DFT results

compound	symmetry	system	theory	remark	formation energy [eV]
Mg₅Au₆Ga	C2/m	Mg_Au⁰ center (next to 6 Au, 1 Ga and 7 Mg), pure-element reservoirs, 24-atom supercell	r²SCAN+rVV10	doubtful: it includes the strain energy of another functional's geometry	0.57
B₇P₄AsSb₂	Cm	Vac_B⁰ center (site 5 of 7), pure-element reservoirs, 28-atom supercell	DFT (LDA)	doubtful: it includes the strain energy of another functional's geometry	1.67
Ba₆Sr₂Pd	Fm3̄m	Nᵢ⁰ center, pure-element reservoirs, 36-atom supercell	r²SCAN+D3(BJ)	doubtful: it includes the strain energy of another functional's geometry	-1.78
Y₂Pd₆B	P4/mmm	Vac_Pd⁰ center (12-fold site), pure-element reservoirs, 36-atom supercell	DFT-PBEsol	-	1.78
IrAl₅	I4/mcm	Krᵢ⁰ center, 24-atom supercell, Ir-rich conditions	DFT-HSE06	doubtful: it includes the strain energy of another functional's geometry	6.69
Cd₅ZnS₂Te₄	Pm	Vac_S⁰ center (site 2 of 2), pure-element reservoirs, 24-atom supercell	DFT-r2SCAN	-	2.99
ordered InP₀.₃₇₅As₀.₁₂₅Sb₀.₅	Pm	As_Sb⁰ center (site 1 of 4), pure-element reservoirs, 32-atom supercell	r²SCAN+SOC	doubtful: it includes the strain energy of another functional's geometry	-0.36
CsAgAu₂Se₂	C2/m	Vac_Cs⁰ center, pure-element reservoirs, 36-atom supercell	DFT-HSE06	doubtful: it includes the strain energy of another functional's geometry	3.61